transition-state theory on rev-vdW-DF2//r2SCAN+rVV10 (no better than guessing on published processes) predicts that the initial uptake of HfCl4 after the inhibitor trichloro(propyl)silane (100 Pa; a full layer wherever it stays) on clean Cu(111) vs. amorphous SiO2 with 4.1 OH/nm² (gas-phase precursor at a pressure of 10 Pa) (remark: this method missed its lab check on sticking probabilities; first steps on ideal surfaces, not a film's selectivity; one patch of a glass that a learned potential made; the limits are for a further step that takes 1 s or no time; the slab has a lower form; this approach missed its lab check on selectivity) has a lower limit of log10 of the uptake rate on Cu(111) over that on SiO2 (150 °C) of -8.7, a lower limit of log10 of the uptake rate on Cu(111) over that on SiO2 (250 °C) of -9.8, a lower limit of log10 of the uptake rate on Cu(111) over that on SiO2 (350 °C) of -10.1, a upper limit of log10 of the uptake rate on Cu(111) over that on SiO2 (150 °C) of 0.1, a upper limit of log10 of the uptake rate on Cu(111) over that on SiO2 (250 °C) of 0.4 and a upper limit of log10 of the uptake rate on Cu(111) over that on SiO2 (350 °C) of 0.9.